Calculated properties

Task: estimate the HSE06@PBE result for Na$_{2}$ZnBr$_{4}$ [Pnma] (under biaxial strain of -0.75% in the (001) plane).
Answer: calculated minimum direct energy gap 5.014 eV

Task: estimate the r2SCAN meta-GGA result for In$_{2}$AlP$_{2}$Sb [I-4m2].
Answer: mean atomic volume 26.5 A^3/atom

Task: estimate the DFT (PBE) result for BaPbZr2O6 [Pmm2].
Answer: harmonic mean of the directional hole effective masses 0.716 m0

Q: What does DFT (PBEsol) give for BeZn$_{2}$Se$_{3}$ [Immm]?
A: The mean atomic volume is 17.1 A^3/atom.

Q: What does DFT (PBEsol) give for Y3Si6N11 [P4bm] (at 12 GPa)?
A: The mean atomic volume is 10.9 A^3/atom.

Q: What does r2SCAN meta-GGA give for LuLaCrGa$_{6}$ [F-43m] (remark: doubtful: it includes the strain energy of another functional's geometry)?
A: The enthalpy of formation is -0.50 eV atom⁻¹.

Q: What does WC give for CoPd$_{3}$GeSi$_{3}$ [Pm] (remark: doubtful: it includes the strain energy of another functional's geometry)?
A: The enthalpy of formation is -0.55 eV atom⁻¹.

Task: estimate the SevenNet-0 (machine-learned potential) result for Ba$_{2}$RuTaO$_{6}$ [P4/mmm] (ε$_{biax}$ = +3.6% in the (001) plane, all other strains zero).
Answer: elastic strain energy 37.19 meV per atom and mean in-plane stress (negative in compression) 11.04 GPa

Task: estimate the PET-OMat-S+D3(BJ) (machine-learned potential) result for ScAsSe$_{2}$Te [R3m].
Answer: enthalpy of formation -0.74 eV atom⁻¹

Task: estimate the PET-MAD-S 1.6 (machine-learned potential) result for Sr$_{6}$GeN$_{2}$S [P4/mmm].
Answer: bulk modulus B$_{0}$ 49 GPa

Task: estimate the PET-OMat-S (machine-learned potential) result for Na6CTe [P-6m2].
Answer: enthalpy of formation 0.17 eV atom⁻¹

Task: estimate the PW91 result for GaAlNAs [P3m1] (+2.4% axial strain in the [11-20] direction).
Answer: density of states within about 0.2 eV of the Fermi energy 0.089 states/eV per atom

Q: What does DFT (PBEsol) give for K$_{2}$LaScTe$_{4}$ [C2/m]?
A: The harmonic mean of the directional hole effective masses is 0.358 m0, the Voigt–Reuss–Hill shear modulus is 17.35 GPa, the Hill-averaged Young's modulus is 43.50 GPa, the Hill-averaged Poisson ratio is 0.254 and the longitudinal sound velocity v$_{l}$ (polycrystalline) is 3.363 km s⁻¹.

Q: What does PET-OMat-S (machine-learned potential) give for CoPt$_{2}$Cu [P-6m2] (remark: without LO-TO splitting)?
A: The ω$_{max}$(Γ) is 239 cm^-1.

Q: What does PET-OMat-S+D3(BJ) (machine-learned potential) give for WMoS$_{2}$Se$_{2}$ [P3m1]?
A: The mean atomic volume is 18.7 A^3/atom.

Q: What does DFT (PBEsol) give for LuAgZnP2 [P3m1] (-1% uniaxial strain along [0001])?
A: The mean transverse strain ε$_{trans}$ is 0.263 %.

Task: estimate the DFT (PBE) result for Li$_{2}$AgAuPd$_{2}$O$_{4}$ [Pmm2] (under biaxial strain of +1% in the (100) plane) (remark: doubtful: the gap is so narrow that the bands may be inverted).
Answer: harmonic mean of the directional hole effective masses 0.496 m0

Q: What does EAM (force field) give for Co$_{2}$NiCu [I4/mmm]?
A: The C$_{44}$ is 105.3 GPa, the Hill-averaged Poisson ratio is 0.320, the longitudinal sound velocity v$_{l}$ (polycrystalline) is 5.411 km s⁻¹, the polycrystalline shear wave velocity is 2.782 km s⁻¹ and the Debye temperature derived from elastic moduli is 414.2 K.

Q: What does r2SCAN meta-GGA give for Hf2Zr5N7 [C2/m] (C2/m order with 48% unlike pairs)?
A: The enthalpy of formation is -2.00 eV atom⁻¹.

Task: estimate the PET-OMat-S+D3(BJ) (machine-learned potential) result for BiSbSeTe2 [Cm] (remark: without LO-TO splitting).
Answer: ω$_{max}$(Γ) 169 cm^-1

Q: What does LDA (VWN) give for inverse Heusler Ti$_{2}$CoSi (under biaxial strain of +2% in the (001) plane)?
A: The maximum local spin moment is 1.288 Bohr magnetons.

Q: What does MACE-MPA-0 (machine-learned potential) give for Fe2PtNi [Pmmm] (+0.8% biaxial strain in the (010) plane)?
A: The mean atomic volume is 13.0 A^3/atom.

Task: estimate the DFT (PBEsol) result for SrLaZnSbO$_{6}$ [F-43m].
Answer: mean atomic volume 12.8 A^3/atom

Q: What does r2SCAN meta-GGA give for B1 sodium bromide (at 6 GPa)?
A: The harmonic mean of the directional hole effective masses is 0.864 m0 and the T$_{m}$ is 1717 K.
Experimentally, NaBr (Fm-3m) at ambient pressure has a melting point of 741 °C.